Calculated properties

compound & case & method & remark & number of contacts per unit area between film N and electrode Zr atoms [per nm²] & closest N(film)···Zr(electrode) contact [angstrom] & avg. contact length, film N to electrode Zr [angstrom] & number of contacts per unit area between film Al and electrode Zr atoms [per nm²] & closest Al(film)···Zr(electrode) contact [angstrom] & avg. contact length, film Al to electrode Zr [angstrom] \\
\hline
wurtzite-phase Al0.75Y0.25N (0001) layer between two grounded Zr (0001) contacts & 8 cation planes thick, ordered alloy with zigzag chains of the rarer cation, hcp Zr strained to fit the film, single domain, at the interface that the polarization points toward & r2SCAN+rVV10 & not checked against measurements; an interface reacted & 2.7 & 2.29 & 2.29 & 24.2 & 2.90 & 3.09 \\